Calculations on Zr5Ru4Ni(110) (P4/mmm) (9.1 Å film) with r2SCAN yield a surface energy σ of 2.05 J m-2.

With MACE-MPA-0 (machine-learned potential), we obtain for Ru4AuAl5(101) (P4/mmm) (8.9 Å film) a surface energy σ of 2.36 J m-2.